Formula & Space group & System & Theory & Remark & Result \\
\hline
HfNTa & P4/nmm, no. 129 & (001)-oriented surface & RPBE & on (001), C next to Hf and N, O to Hf & dissociative adsorption barrier of gas-phase CO (RPBE) 0.93 eV; RPBE energy barrier for CO dissociation from the molecularly adsorbed state 1.65 eV; CO dissociation TS energy (RPBE) 0.93 eV; RPBE dissociative adsorption energy of CO (adjacent fragments) 0.75 eV \\
Ga$_3$Ti$_2$Zn & Cmmm, no. 65 & (131)-oriented surface & RPBE & on (131), C next to Ga and Ti, O to Ti & dissociative adsorption barrier of gas-phase CO (RPBE) 0.23 eV; RPBE energy barrier for CO dissociation from the molecularly adsorbed state 1.71 eV; CO dissociation TS energy (RPBE) 0.23 eV \\
Fe$_7$Pt & Im$\bar{3}$m, no. 229 & (110)-oriented surface & RPBE & on the Fe side of (110), next to Fe & dissociative adsorption barrier of gas-phase CO (RPBE) 0.04 eV; RPBE energy barrier for CO dissociation from the molecularly adsorbed state 1.57 eV; CO dissociation TS energy (RPBE) 0.04 eV; RPBE dissociative adsorption energy of CO (adjacent fragments) -1.13 eV \\